Calculated properties

crystal; space group; system; functional; volume [Å³ per atom]
CoPtNi6Si4; No. 6; -; MACE-MPA-0 (machine-learned potential); 11.4
YSc2In2N5; No. 160; uniaxial [1-100] strain of +1.5%; GGA-PBE; 12.9
Fe2Pt3Ni3; No. 65; -; GGA-PBE; 13.1
Ag4CuInSn2; Pm; -; GGA-PBE; 20.1